Simulation summary

[hybrid DFT (HSE06)] wurtzite ZnO (space group P6_3mc, #186), fluorine-vacancy pair (F(O)–V(Zn)), charge 0, spin 1/2, about C1 symmetry, nucleus: Zn with 4 O at 1.94 to 2.00 Å, 2.0 Å from the atom with the most spin, the higher in isotropic coupling's size of 2 such (remark: the isotropic part lacks core polarization): principal component of A(⁶⁷Zn) with the smallest absolute value = -17.2 MHz, intermediate-magnitude principal value of the ⁶⁷Zn hyperfine tensor = -18.1 MHz, largest-magnitude principal value of the ⁶⁷Zn hyperfine tensor = -23.2 MHz